Simulation summary

With harmonic transition-state theory on optB88-vdW//rev-vdW-DF2, we obtain for *Rh(CH₂CHCH₂)(CO)₂ + *O → *Rh(CH₂CHCH₂)(CO) + *CO₂ on Rh(100) (remark: the same calculation in rev-vdW-DF2 missed its lab check on barriers; the saddle is only one stage's, and another may be higher; DFT didn't follow the whole path) a common logarithm of the rate constant of the forward reaction in s⁻¹ per site, at 200 °C and unit coverages of 1.1, a common logarithm of the rate constant of the forward reaction in s⁻¹ per site, at 300 °C and unit coverages of 3.1, a common logarithm of the rate constant of the forward reaction in s⁻¹ per site, at 400 °C and unit coverages of 4.5 and a log10 kb (s⁻¹ per site, unit coverages) at 300 °C of 7.5.